First-principles data

1. Na1 O8 Sb5 (P1̄): DFT-r2SCAN elastic stiffness C11 56.0 GPa, elastic stiffness C12 12.6 GPa, elastic stiffness C13 11.0 GPa, elastic stiffness C22 54.2 GPa, elastic stiffness C23 23.4 GPa, elastic stiffness C33 47.8 GPa
2. Br6 Fr2 In1 Tl1 (Fm3̄m): r2SCAN+rVV10 shifted to the HSE06 gap refractive index in the long-wavelength limit 1.98, electronic contribution to the dielectric constant 3.91, index of refraction n for 589 nm light 2.10, direct absorption edge (α = 1 μm⁻¹) 3.08 eV, theoretical excess of the optical onset over the energy gap 0.78 eV, direct absorption edge (α = 10 μm⁻¹) 3.08 eV
3. Cu1 Mg4 Pd2 (R3̄m): DFT-r2SCAN dNN(Mg–Pd) 2.64 Å, dNN(Mg–Cu) 2.73 Å
4. Ca2Ni2Ag (Immm): DFT-r2SCAN mean net atomic charge of Ca from Bader analysis 1.30 e, mean net atomic charge of Ni from Bader analysis -0.86 e, mean net atomic charge of Ag from Bader analysis -0.89 e